Calculated properties

r2SCAN+SOC run on Ta2PdSe6 (C2/m), neutral Ta vacancy, 27-atom cell finished: D(E) averaged from about 0.4 eV below to about 0.4 eV above E_F = 0.235 states/eV per atom
rev-vdW-DF2 run on Ba2Mg4Sn3Sb (P-4m2) (remark: doubtful) finished: D(E) averaged from about 0.4 eV below to about 0.4 eV above E_F = 0.231 states/eV per atom